Cs6ZnTl6Ge6 (space group R-3m) by Boltzmann equation in the hybrid HSE06 -> κC/(κP + κC) at 300 K (phonon BTE, HSE06) 43.76 %, lattice thermal conductivity anisotropy ratio κ_max/κ_min at 300 K (BTE, HSE06) 1.46, κL along the lowest-κ direction at 300 K (HSE06, BTE) 0.14 W/m·K, phonon ⟨Γ/ω⟩ at 300 K (HSE06, BTE) 7.78 %, κl,avg (HSE06, T = 300 K) 0.18 W/m·K
Hf1 In2 O5 (space group Pnma) by Boltzmann equation in the hybrid HSE06 -> κC/(κP + κC) at 300 K (phonon BTE, HSE06) 27.73 %, lattice thermal conductivity anisotropy κ_max/κ_min at 300 K (HSE06) 1.4, HSE06 lattice thermal conductivity along the least conductive direction at 300 K 2.05 W/m·K, mean phonon Γ/ω (HSE06, 300 K) 6.1 %, average κL at 300 K (HSE06, BTE) 2.55 W/m·K